Calculated properties

Crystal  Case  Method  Remark  Result
nitrided SiO2/Si(001)  Si atom (bonded to 3 O at 1.61 to 1.62 Å and 1 Cl at 2.00 Å; bonded to the added Cl; 5.6 Å into the amorphous SiO2 from the other interface) at a Si dangling bond (backed by three O) with added Cl (charge 0; 5.7 Å into the amorphous SiO2 from the interface) in a stack  HSE06 ΔSCF  atoms' shifts narrowly missed their lab check; one small model of the interface; the frozen core made Si's shifts 12% too large in test molecules; includes this model's interface dipole  Si 2p binding energy minus its mean over interior atoms of the silicon without the defect 4.22 eV
4H-SiC(11-20) surface covered with nitrided SiO2  Si atom (bonded to 4 O at 1.60 to 1.64 Å; 6.0 Å from the defect's centre; 3.5 Å into the amorphous SiO2 from the interface) at interstitial H (charge +1; 0.1 Å into the amorphous SiO2 from the interface) in a stack  r²SCAN ΔSCF on HSE06 geometries  atoms' shifts narrowly missed their lab check; one small model of the interface; the frozen core made Si's shifts 12% too large in test molecules  Si 2p core-level shift relative to the same atom in the defect-free structure 0.37 eV
Si4O5N2-on-silicon system with (001) substrate orientation  Si atom (bonded to 3 O at 1.64 to 1.66 Å and 1 Si at 2.48 Å; 1.3 Å from the defect's centre; 4.2 Å into the amorphous Si4O5N2 from the interface) at an O vacancy (charge 0; 4.2 Å into the amorphous Si4O5N2 from the interface) in a stack  HSE06 ΔSCF  atoms' shifts narrowly missed their lab check; one small model of the interface; the frozen core made Si's shifts 12% too large in test molecules  Si 2p core-level shift relative to the same atom in the defect-free structure -0.58 eV